Task: estimate the r2SCAN+rVV10 result for the etch step (*NH)2(*O)SiF + H2O(g) → (*NH)2SiF(OH) + *OH (H2O breaking the Si-O back bond; NH in place of two of the site's O neighbours) on hydroxylated α-cristobalite SiO2(101) (4.9 OH/nm², single silanols) (computational cell spanning 1.63 nm² in the surface plane) (remark: charges from the smooth valence density).
Answer: Bader charge of the reacting Si atom at the transition state 3.18 e and Bader charge of the reacting H atom at the transition state 0.66 e

Task: estimate the r2SCAN+rVV10 result for the reaction butanal → C4H8O* (in which the surface's Si-N bond parts) on non-crystalline Si3N4 with 4.3 surface NH2 and 4.3 surface NH per square nanometer (cell footprint 1.16 nm²) (remark: one patch of a glass that a learned potential made; the slab has a lower form).
Answer: Bader charge of the reacting Si atom at the transition state 3.17 e, Bader charge of the reacting N atom at the transition state -1.68 e, Bader charge of the reacting C atom at the transition state 0.98 e and Bader charge of the reacting O atom at the transition state -1.27 e